{"compound": "Al₃V in amorphous form", "system": "melt-quench structure, spins initialised parallel", "method": "LDA on PBEsol geometries", "remark": "a learned potential made the glass", "mean site moment size [μB]": 0.00, "maximum local moment size [μB]": 0.02}
{"compound": "TiSi₂", "space_group": "No. 70", "system": "Cr randomly substituted for Ti, starting from ferromagnetic order, with defects on 36% of titanium positions, or 11.9 out of 100 sites in the crystal", "method": "GGA-PBEsol", "magnetic moment magnitude averaged over atoms [μB]": 0.00, "maximum magnitude of the on-site magnetic moment [μB]": 0.06}
{"compound": "VSi₂", "space_group": "No. 180", "system": "random distribution of silicon vacancies, starting from ferromagnetic order, with defects on 18% of silicon positions, or 12.2 out of 100 sites in the crystal", "method": "GGA-PBEsol", "remark": "the lattice partly rebuilt itself on relaxing; a cell changed shape, which a film might not allow", "magnetic moment magnitude averaged over atoms [μB]": 0.00, "maximum magnitude of the on-site magnetic moment [μB]": 0.22}
{"compound": "Ni₃Al", "space_group": "No. 221", "system": "chemical (antisite) disorder, Bragg–Williams order parameter 0.74, with 1 for perfect order and 0 for complete disorder, initialized ferromagnetically", "method": "r2SCAN on PBEsol geometries", "remark": "any ferromagnetism of this host is weak, and may not be real; this functional tends to overestimate metals' moments", "magnetic moment magnitude averaged over atoms [μB]": 0.23, "maximum magnitude of the on-site magnetic moment [μB]": 0.86}
{"compound": "Cr₃Si", "space_group": "No. 223", "system": "Si randomly substituted for Cr, starting from ferromagnetic order, with defects on 8% of chromium positions, or 6.2 out of 100 sites in the crystal", "method": "LDA on PBEsol geometries", "magnetic moment magnitude averaged over atoms [μB]": 0.00, "maximum magnitude of the on-site magnetic moment [μB]": 0.00}
{"compound": "Co₂Si", "space_group": "No. 62", "system": "O atoms randomly occupying interstitial sites, c = 12.0/100 per lattice site, FM starting guess", "method": "GGA-PBEsol", "remark": "any ferromagnetism of this host is weak, and may not be real", "magnetic moment magnitude averaged over atoms [μB]": 0.43, "maximum magnitude of the on-site magnetic moment [μB]": 1.20}
{"compound": "CoAl", "space_group": "No. 221", "system": "O atoms randomly occupying interstitial sites, c = 11.8/100 per lattice site, FM starting guess", "method": "LDA on PBEsol geometries", "remark": "the interstitials may not be on their most stable site; not fully relaxed", "magnetic moment magnitude averaged over atoms [μB]": 0.01, "maximum magnitude of the on-site magnetic moment [μB]": 0.61}